DFT results

clean (100)-oriented TiN surface, N atom (in C2H6N; bonded to 2 C, and to Ti of the surface) of the adsorbed product of the step Zr(NMe2)4 → Zr(NMe2)3* + NMe2*, surface coverage 0.86 nm⁻² by r2SCAN ΔSCF on r2SCAN+rVV10 geometries (remark: not checked against measurements; the program warned about the relaxation's electronic state; the product may have lower forms) => initial-state part of the N 1s shift (relative to N bonded to 2 C and Zr in gaseous Zr(NMe2)4, after adding the adsorbate-free surface's work function) -0.15 eV